Computed values

compound & space group & theory & result \\
\hline
tetragonal Fe₂USi₂ & I4/mmm & DFT-r2SCAN & ⟨ε2^inter⟩ (λ = 800–2500 nm) 32.2; mean absorption cross section per unit volume of a small sphere in water at wavelengths from 700 to 1350 nm 5.9 μm² per μm³; mean absorption cross section per unit volume of a small sphere in water at wavelengths from 400 to 700 nm 16.9 μm² per μm³ \\
orthorhombic TlMoO₆P & Fddd & DFT-r2SCAN & modulus of elasticity in shear 22 GPa; Young's modulus E 57 GPa \\